Computed values

[r2SCAN] tetragonal SrIrGe3 (I4mm): spectral reflectance R(λ) at 450 nm = 42 %, spectral reflectance R(λ) at 550 nm = 50 %, spectral reflectance R(λ) at 633 nm = 62 %, spectral reflectance R(λ) at 650 nm = 63 %
[r2SCAN] orthorhombic NiPt2 (Cmcm): spectral reflectance R(λ) at 450 nm = 66 %, spectral reflectance R(λ) at 550 nm = 72 %, spectral reflectance R(λ) at 633 nm = 74 %, spectral reflectance R(λ) at 650 nm = 74 %
[r2SCAN] tetragonal CaPdPtGa2 (P4/nmm): spectral reflectance R(λ) at 450 nm = 57 %, spectral reflectance R(λ) at 550 nm = 67 %, spectral reflectance R(λ) at 633 nm = 67 %, spectral reflectance R(λ) at 650 nm = 68 %
[r2SCAN] tetragonal W2Ir9Pd (P4/mmm): spectral reflectance R(λ) at 450 nm = 67 %, spectral reflectance R(λ) at 550 nm = 70 %, spectral reflectance R(λ) at 633 nm = 67 %, spectral reflectance R(λ) at 650 nm = 67 %
[r2SCAN] Ca2Ag3In2 (C2/m): spectral reflectance R(λ) at 450 nm = 63 %, spectral reflectance R(λ) at 550 nm = 72 %, spectral reflectance R(λ) at 633 nm = 73 %, spectral reflectance R(λ) at 650 nm = 73 %
[r2SCAN] tetragonal Zr2MnCoIr2Al2 (P-4m2): spectral reflectance R(λ) at 450 nm = 47 %, spectral reflectance R(λ) at 550 nm = 43 %, spectral reflectance R(λ) at 633 nm = 42 %, spectral reflectance R(λ) at 650 nm = 42 %
[r2SCAN] tetragonal Ca2HfPt4Ga3 (P-4m2): spectral reflectance R(λ) at 450 nm = 47 %, spectral reflectance R(λ) at 550 nm = 50 %, spectral reflectance R(λ) at 633 nm = 60 %, spectral reflectance R(λ) at 650 nm = 61 %
[r2SCAN] Sc4AgZn3 (P4/mmm): spectral reflectance R(λ) at 450 nm = 45 %, spectral reflectance R(λ) at 550 nm = 45 %, spectral reflectance R(λ) at 633 nm = 49 %, spectral reflectance R(λ) at 650 nm = 50 %
[r2SCAN] tetragonal Nb2Pd3 (I4/mmm): spectral reflectance R(λ) at 450 nm = 52 %, spectral reflectance R(λ) at 550 nm = 62 %, spectral reflectance R(λ) at 633 nm = 68 %, spectral reflectance R(λ) at 650 nm = 69 %
[r2SCAN] hexagonal Mg5Au3 (P63/mcm): spectral reflectance R(λ) at 450 nm = 76 %, spectral reflectance R(λ) at 550 nm = 82 %, spectral reflectance R(λ) at 633 nm = 83 %, spectral reflectance R(λ) at 650 nm = 83 %
[r2SCAN] cubic TiW (Fd-3m): spectral reflectance R(λ) at 450 nm = 47 %, spectral reflectance R(λ) at 550 nm = 49 %, spectral reflectance R(λ) at 633 nm = 53 %, spectral reflectance R(λ) at 650 nm = 53 %
[r2SCAN] hexagonal Nb4InC2As (P-6m2): spectral reflectance R(λ) at 450 nm = 49 %, spectral reflectance R(λ) at 550 nm = 52 %, spectral reflectance R(λ) at 633 nm = 49 %, spectral reflectance R(λ) at 650 nm = 49 %
[r²SCAN+rVV10] monoclinic Th4GeAsSe2 (P2/m): spectral reflectance R(λ) at 450 nm = 27 %, spectral reflectance R(λ) at 550 nm = 26 %, spectral reflectance R(λ) at 633 nm = 30 %, spectral reflectance R(λ) at 650 nm = 33 %
[r2SCAN] tetragonal YMg2Sn (P4/mmm): spectral reflectance R(λ) at 450 nm = 59 %, spectral reflectance R(λ) at 550 nm = 56 %, spectral reflectance R(λ) at 633 nm = 51 %, spectral reflectance R(λ) at 650 nm = 50 %
[r2SCAN] monoclinic YSeS (P21/c): spectral reflectance R(λ) at 450 nm = 32 %, spectral reflectance R(λ) at 550 nm = 46 %, spectral reflectance R(λ) at 633 nm = 46 %, spectral reflectance R(λ) at 650 nm = 45 %
[r2SCAN] Ti2Ni4Zn3 (C2/m): spectral reflectance R(λ) at 450 nm = 53 %, spectral reflectance R(λ) at 550 nm = 56 %, spectral reflectance R(λ) at 633 nm = 54 %, spectral reflectance R(λ) at 650 nm = 54 %
[r2SCAN] TiPd6Te (P4/mmm): spectral reflectance R(λ) at 450 nm = 58 %, spectral reflectance R(λ) at 550 nm = 60 %, spectral reflectance R(λ) at 633 nm = 60 %, spectral reflectance R(λ) at 650 nm = 60 %
[r2SCAN] rhombohedral Sc4NiCu2Al (R-3m): spectral reflectance R(λ) at 450 nm = 43 %, spectral reflectance R(λ) at 550 nm = 43 %, spectral reflectance R(λ) at 633 nm = 43 %, spectral reflectance R(λ) at 650 nm = 44 %
[r2SCAN] cubic FeCoRuAl (F-43m): spectral reflectance R(λ) at 450 nm = 56 %, spectral reflectance R(λ) at 550 nm = 62 %, spectral reflectance R(λ) at 633 nm = 58 %, spectral reflectance R(λ) at 650 nm = 57 %
[r2SCAN] orthorhombic Nb8Ir (Fmmm): spectral reflectance R(λ) at 450 nm = 60 %, spectral reflectance R(λ) at 550 nm = 66 %, spectral reflectance R(λ) at 633 nm = 66 %, spectral reflectance R(λ) at 650 nm = 66 %
[r2SCAN] cubic Ta2VW (Fm-3m): spectral reflectance R(λ) at 450 nm = 49 %, spectral reflectance R(λ) at 550 nm = 49 %, spectral reflectance R(λ) at 633 nm = 49 %, spectral reflectance R(λ) at 650 nm = 50 %
[r2SCAN] Zr2AlSi2 (Immm): spectral reflectance R(λ) at 450 nm = 50 %, spectral reflectance R(λ) at 550 nm = 51 %, spectral reflectance R(λ) at 633 nm = 54 %, spectral reflectance R(λ) at 650 nm = 54 %
[r2SCAN] W5MoCr4 (P4/mmm): spectral reflectance R(λ) at 450 nm = 59 %, spectral reflectance R(λ) at 550 nm = 57 %, spectral reflectance R(λ) at 633 nm = 56 %, spectral reflectance R(λ) at 650 nm = 57 %
[r2SCAN] orthorhombic Y3Pt3Zn (Cmcm): spectral reflectance R(λ) at 450 nm = 43 %, spectral reflectance R(λ) at 550 nm = 56 %, spectral reflectance R(λ) at 633 nm = 61 %, spectral reflectance R(λ) at 650 nm = 61 %
[r2SCAN] β-LaYbS3: spectral reflectance R(λ) at 450 nm = 22 %, spectral reflectance R(λ) at 550 nm = 21 %, spectral reflectance R(λ) at 633 nm = 19 %, spectral reflectance R(λ) at 650 nm = 19 %
[r2SCAN] Hf4GeSi (I422): spectral reflectance R(λ) at 450 nm = 44 %, spectral reflectance R(λ) at 550 nm = 46 %, spectral reflectance R(λ) at 633 nm = 47 %, spectral reflectance R(λ) at 650 nm = 48 %
[r²SCAN+rVV10] orthorhombic ordered YTe0.75S0.25 (Cmmm): spectral reflectance R(λ) at 450 nm = 23 %, spectral reflectance R(λ) at 550 nm = 33 %, spectral reflectance R(λ) at 633 nm = 45 %, spectral reflectance R(λ) at 650 nm = 46 %
[r2SCAN] orthorhombic Ca3Zn2In2 (Cmmm): spectral reflectance R(λ) at 450 nm = 57 %, spectral reflectance R(λ) at 550 nm = 59 %, spectral reflectance R(λ) at 633 nm = 69 %, spectral reflectance R(λ) at 650 nm = 70 %
[r2SCAN] orthorhombic Mg6Ag5Ga (Cmmm): spectral reflectance R(λ) at 450 nm = 83 %, spectral reflectance R(λ) at 550 nm = 81 %, spectral reflectance R(λ) at 633 nm = 80 %, spectral reflectance R(λ) at 650 nm = 80 %
[r2SCAN] tetragonal TiNiRhGe (I-4m2): spectral reflectance R(λ) at 450 nm = 51 %, spectral reflectance R(λ) at 550 nm = 55 %, spectral reflectance R(λ) at 633 nm = 54 %, spectral reflectance R(λ) at 650 nm = 54 %
[r2SCAN] cubic Nb6RhSn (Pm-3): spectral reflectance R(λ) at 450 nm = 61 %, spectral reflectance R(λ) at 550 nm = 66 %, spectral reflectance R(λ) at 633 nm = 66 %, spectral reflectance R(λ) at 650 nm = 67 %
[r2SCAN] cubic TiNbVSn (F-43m): spectral reflectance R(λ) at 450 nm = 59 %, spectral reflectance R(λ) at 550 nm = 51 %, spectral reflectance R(λ) at 633 nm = 49 %, spectral reflectance R(λ) at 650 nm = 49 %